LiAuF4 (space group C2/c) by r2SCAN => electron density of states mass 5.7 m_e, effective density of conduction states at 300 K 3.4e+20 per cm³, distance to the next conduction band 0.00 eV, hole mass 3.6 m_e, hole density of states mass 7.6 m_e, effective density of valence states at 300 K 5.3e+20 per cm³
AmReH9 (space group No. 194) by r2SCAN => mean Bader charge (Am) 1.60 e, mean Bader charge (Re) 1.24 e, mean Bader charge (H) -0.32 e
Rb3Cd2MnBr9 (space group No. 164) by r²SCAN+U+rVV10 => energy of formation -1.46 eV/atom
Co4Ge5 (space group No. 116) by r2SCAN => mean Bader basin volume (Co) 12.0 Å³, mean Bader basin volume (Ge) 15.1 Å³
NiRh3Ir (space group No. 2) by r2SCAN => states at Fermi level with spin-orbit coupling 1.23 per eV per atom, cohesive energy with spin-orbit coupling 5.33 eV/atom
Fe2VAl (space group Fm-3m) by r2SCAN => energy above hull 0.0 meV/atom, cohesive energy 4.66 eV/atom, density 6.96 g/cm³
C15H12AuNO2 (space group No. 2) by r²SCAN+rVV10 => energy of formation -0.04 eV/atom
LaCeS2F2 (space group No. 99) by r²SCAN shifted to the HSE06 gap => computed onset above band gap 0.02 eV, onset of direct absorption at 10 per μm 4.72 eV, direct absorption at 589 nm 0.00 per μm, efficiency of an ideal solar cell 0.5 μm thick by direct absorption 15.5 %
W2Mo5 (space group C2/m) by r2SCAN => states at the Fermi level per eV per atom of its element (W 5d) 0.37, states at the Fermi level per eV per atom of its element (Mo 4d) 0.48
TiNbVZn (space group No. 99) by r2SCAN => interband ε2 (0.5 eV) 88, interband ε2 (0.75 eV) 58, interband ε2 (1 eV) 39, interband ε2 (1.25 eV) 29, interband ε2 (1.5 eV) 27, interband ε2 (2 eV) 22
C8H6CaO5 (space group No. 14) by r²SCAN+rVV10 => volume 10.7 Å³/atom
KAgTiF6 (space group No. 149) by r²SCAN shifted to the HSE06 gap => onset of direct absorption at 1 per μm 4.64 eV, computed onset above band gap 0.02 eV, onset of direct absorption at 10 per μm 4.68 eV, direct absorption at 589 nm 0.00 per μm, efficiency of an ideal solar cell 0.5 μm thick by direct absorption 0.0 %
Ta2Cr3Co (space group R-3m) by r2SCAN => field gradient Vzz (Ta) -2.80 ×10²¹ V/m², field gradient's asymmetry (Ta) 0.00, quadrupole coupling size (Ta) 215 MHz, highest NQR line (Ta) 46.0 MHz, field gradient Vzz (Cr) 1.41 ×10²¹ V/m², field gradient's asymmetry (Cr) 0.35
Ca8MgAg2 (space group Immm) by r2SCAN => mean Bader basin volume (Ca) 26.4 Å³, mean Bader basin volume (Mg) 75.6 Å³, mean Bader basin volume (Ag) 53.3 Å³
Rb2CeAc2O6 (space group No. 12) by HSE06 => computed band gap 4.19 eV
Rb2NaAl3F12 (space group No. 11) by r2SCAN => mean Bader charge (Rb) 0.93 e, mean Bader charge (Na) 0.91 e, mean Bader charge (Al) 2.64 e, mean Bader charge (F) -0.89 e